Calculated properties

When a Ga atom (neighbours O at 1.85, 1.85 and 1.86 Å; H at 1.57 Å; nearest metal Ga at 3.06 Å; 1.57 Å from the defect) at an O vacancy holding one H (charge +1; as H on metal; the missing O was bonded to 4 Ga; nearest metals Ga at 1.8 Å, Ga at 2.1 Å, Ga at 2.2 Å, Ga at 2.3 Å and Ga at 3.4 Å) in amorphous Ga2O3 (a-Ga2O3) is calculated with LAK on r2SCAN geometries (remark: such values missed their lab check; a learned potential made the glass), the ⁷¹Ga C_Q is 16.5 MHz and the asymmetry parameter of the nuclear quadrupole interaction is 0.75.
When a Ga atom (bonded to 4 O at 1.83 to 1.98 Å) in a-In–Ga–Zn–O with cation ratio In:Ga:Zn = 4:1:1 (pristine, quenched model 4) is calculated with r2SCAN (remark: such values missed their lab check; a learned potential made the glass), the ⁷¹Ga C_Q is -24.8 MHz and the asymmetry parameter of the nuclear quadrupole interaction is 0.74.
We ran LAK on r2SCAN geometries on a Ga atom (bonded to 4 O; 2.91 Å from the defect) at an O vacancy (charge +2; the missing O was bonded to 2 In and 1 Ga; nearest metals In at 2.4 Å, In at 2.5 Å, Ga at 2.9 Å, Ga at 3.0 Å and Zn at 3.1 Å) in amorphous InGaZnO4 of low density (5.53 g/cm³) (remark: such values missed their lab check; a learned potential made the glass) and found that its ⁷¹Ga C_Q is 14.0 MHz.
We ran HSE06 on r2SCAN geometries on a Ga atom (bonded to 4 O; 3.57 Å from the defect) at an O vacancy holding one H (charge -1; as H on metal; the missing O was bonded to 2 Ga and 1 Zn; nearest metals Ga at 1.8 Å, Zn at 2.0 Å, Ga at 2.4 Å, Zn at 2.5 Å and Zn at 3.1 Å) in a-In–Ga–Zn–O with cation ratio In:Ga:Zn = 1:3:6 (remark: such values missed their lab check; a learned potential made the glass; it may ionize in a larger cell; metals trap two of the electrons, and in HSE06 such forms are almost never as stable as charge +1) and found that its ⁷¹Ga C_Q is 11.2 MHz.
When a Ga atom (bonded to 4 O; 2.50 Å from the defect) at an O vacancy holding two H (charge +2; as one H on metal and a hydroxyl; the missing O was bonded to 2 In and 1 Ga; nearest metals Ga at 1.9 Å, In at 2.1 Å, In at 2.2 Å, Ga at 3.2 Å and Ga at 3.2 Å) in a-In–Ga–Zn–O with cation ratio In:Ga:Zn = 1:3:2 is calculated with LAK on r2SCAN geometries (remark: such values missed their lab check; a learned potential made the glass), the ⁷¹Ga C_Q is -27.9 MHz.
When a Ga atom (bonded to 5 O at 1.83 to 2.27 Å) in a-In–Ga–Zn–O with cation ratio In:Ga:Zn = 3:1:1 (pristine, quenched model 1) is calculated with r2SCAN (remark: such values missed their lab check; a learned potential made the glass), the ⁷¹Ga C_Q is 24.3 MHz and the asymmetry parameter of the nuclear quadrupole interaction is 0.84.
When a Ga atom (neighbours O at 1.81, 1.85 and 1.86 Å; H at 1.58 Å; nearest metal Ga at 2.98 Å; 1.58 Å from the defect) at an O vacancy holding one H (charge -1; as H on metal; the missing O was bonded to 2 In and 1 Ga; nearest metals Ga at 1.7 Å, In at 2.3 Å, In at 2.4 Å, Ga at 3.1 Å and In at 3.2 Å) in amorphous In-Ga oxide (In:Ga = 1:1) is calculated with r2SCAN (remark: such values missed their lab check; a learned potential made the glass; metals trap two of the electrons, and in HSE06 such forms are almost never as stable as charge +1), the ⁷¹Ga C_Q is -9.1 MHz and the asymmetry parameter of the nuclear quadrupole interaction is 0.42.
When a Ga atom (bonded to 4 O; 3.76 Å from the defect) at interstitial H (charge -1; as H on metal; nearest metals Ga at 1.8 Å, In at 1.8 Å, In at 2.9 Å, Ga at 3.0 Å and Ga at 3.3 Å) in amorphous In-Ga mixed oxide with a molar In-to-Ga ratio of 2:1 is calculated with HSE06 on r2SCAN geometries (remark: such values missed their lab check; a learned potential made the glass; usually not the lowest form at this charge), the ⁷¹Ga C_Q is 16.9 MHz.
When a Ga atom (bonded to 5 O at 1.83 to 2.16 Å) in amorphous In-Ga-Zn oxide (In:Ga:Zn = 3:2:1) (defect-free, quenched sample 1) is calculated with HSE06 on r2SCAN geometries (remark: such values missed their lab check; a learned potential made the glass; the sign means little, as η is near 1), the ⁷¹Ga C_Q is 17.8 MHz.
When a Ga atom (bonded to 5 O at 1.81 to 2.09 Å) in amorphous In-Ga oxide (In:Ga = 1:5) (defect-free, quenched sample 2) is calculated with LAK on r2SCAN geometries (remark: such values missed their lab check; a learned potential made the glass), the ⁷¹Ga C_Q is -25.3 MHz.
When a Ga atom (bonded to 5 O at 1.84 to 2.09 Å) in a-In–Ga–Zn–O with cation ratio In:Ga:Zn = 1:2:1 (pristine, quenched model 1) is calculated with r2SCAN with semicore states (remark: such values missed their lab check; a learned potential made the glass), the ⁷¹Ga C_Q is -12.1 MHz.
We ran r2SCAN on a Ga atom (bonded to 4 O; 3.44 Å from the defect) at interstitial H (charge -1; as a hydroxyl; nearest metals Zn at 2.4 Å, Zn at 2.4 Å, Ga at 3.1 Å, In at 3.4 Å and Ga at 3.4 Å) in a-In–Ga–Zn–O with cation ratio In:Ga:Zn = 1:1:4 (remark: such values missed their lab check; a learned potential made the glass; metals trap two of the electrons, and in HSE06 such forms are almost never as stable as charge +1) and found that its ⁷¹Ga C_Q is 25.6 MHz and its asymmetry parameter of the nuclear quadrupole interaction is 0.20.
When a Ga atom (bonded to 4 O; to 5 O without the defect; 2.37 Å from the defect) at an O vacancy holding two H (charge +2; as one H on metal and a hydroxyl; the missing O was bonded to 3 Ga; nearest metals Ga at 1.8 Å, Ga at 2.4 Å, Ga at 2.8 Å, Ga at 2.9 Å and Ga at 3.1 Å) in a-In–Ga–Zn–O with cation ratio In:Ga:Zn = 1:4:1 is calculated with HSE06 on r2SCAN geometries (remark: such values missed their lab check; a learned potential made the glass), the ⁷¹Ga C_Q is -23.0 MHz.
When a Ga atom (bonded to 5 O; 3.90 Å from the defect) at an O vacancy (charge +2; the missing O was bonded to 1 In and 2 Ga; nearest metals In at 2.2 Å, Ga at 2.2 Å, Ga at 2.3 Å, In at 3.4 Å and Zn at 3.4 Å) in amorphous In-Ga-Zn oxide (In:Ga:Zn = 2:3:1) is calculated with HSE06 on r2SCAN geometries (remark: such values missed their lab check; a learned potential made the glass), the ⁷¹Ga C_Q is 20.3 MHz.
We ran LAK on r2SCAN geometries on a Ga atom (bonded to 4 O; 3.61 Å from the defect) at an O vacancy holding one H (charge -1; as H on metal; the missing O was bonded to 2 In and 2 Zn; nearest metals Zn at 1.5 Å, In at 2.1 Å, In at 2.2 Å, Zn at 2.4 Å and In at 3.4 Å) in a-In–Ga–Zn–O with cation ratio In:Ga:Zn = 2:1:1 (remark: such values missed their lab check; a learned potential made the glass; it may ionize in a larger cell; metals trap two of the electrons, and in HSE06 such forms are almost never as stable as charge +1) and found that its ⁷¹Ga C_Q is 16.7 MHz.
We ran HSE06 on r2SCAN geometries on a Ga atom (bonded to 4 O at 1.80 to 1.86 Å) (the lower in coupling of 2 such) in amorphous Ga-Zn mixed oxide with a molar Ga-to-Zn ratio of 1:1 (pristine, quenched model 1) (remark: such values missed their lab check; a learned potential made the glass) and found that its ⁷¹Ga C_Q is -19.0 MHz.